Simulation summary

Q: What does r2SCAN+rVV10 shifted to the HSE06 gap give for YAuSnTe3 (P21/m)?
A: The refractive index at 589 nm in a direction 35° from the a axis is 4.59, the RI at 589 nm (along b) is 5.38 and the n (λ = 589 nm, E at 18° to c) is 5.51.

Q: What does r2SCAN+rVV10 shifted to the HSE06 gap give for NdYCl₃ (C2/m)?
A: The RI at 589 nm (along b) is 2.18, the refractive index at 589 nm in a direction 21° from the a axis is 1.72 and the n (λ = 589 nm, E at 49° to c) is 2.79.